Calculated properties

1. Sr-In-Al compound Sr$_{6}$InAl in I4/mmm, (100) slab, slab thickness = 11.4 Å: DFT (LDA) (remark: doubtful: it includes the strain energy of another functional's geometry) surface energy 0.6 J m-2